formula	system	theory	remark	result
bare Pd(111)	ordered monolayer of the carboxylic acid C7H6O2 (R-COOH → RCOO* + ½ H2, R = phenyl), 4.36 molecules per nm², 2 per cell	rev-vdW-DF2	r2SCAN+rVV10's magnetism here may be an artefact	number of adsorbate–surface bonds averaged over the molecules 2 per molecule; average adsorbate–substrate bond length d(O–Pd) 2.10 Å
adsorbate-free Ru(0001) surface	ordered monolayer of the carboxylic acid C7HF5O2 (R-COOH → RCOO* + ½ H2, R = pentafluorophenyl), molecular coverage 3.97 nm⁻², 2 per periodic cell	rev-vdW-DF2	-	number of adsorbate–surface bonds averaged over the molecules 2 per molecule; average adsorbate–substrate bond length d(O–Ru) 2.09 Å